DFT results

Formula & Case & Method & Remark & ¹⁷O QCC (C_Q) [MHz] \\
\hline
amorphous InGaZnO4 (cooled at 3 K/ps) & O atom (bonded to 2 Ga and 1 Zn at 1.83 to 1.99 Å), defect-free, quenched sample 3 & HSE06 on r2SCAN geometries & such values missed their lab check; a learned potential made the glass & 4.14 \\